Computed values

| Compound | Symmetry | Method | Least direct gap by G0W0 from r2SCAN [eV] | Excess of the least direct gap over the band gap by G0W0 from r2SCAN [eV] |
|---|---|---|---|---|
| triclinic Na3Si3N5 | P-1 | G₀W₀@r²SCAN | 5.50 | 0.33 |